Calculated properties

Within rev-vdW-DF2, the reaction Mo(CH2CHCH2)Cp(CO)2* + H* → Mo(CH2CHCH2)(CO)2* + CpH* on Mo(110) precovered with 4.6 H per nm² (1.75 nm² cell) (remark: this method missed its lab check on clean surfaces' barriers; a bond is so stretched that an adsorbate may be little more than its pieces; an adsorbed state may be short-lived; the barrier may be far too high, as the path may not begin at the reactant's lowest pose; the barrier may be too low, as DFT didn't follow the whole path; DFT didn't follow the whole path) is found to have a barrier height from the separately adsorbed reactants of 2.95 eV.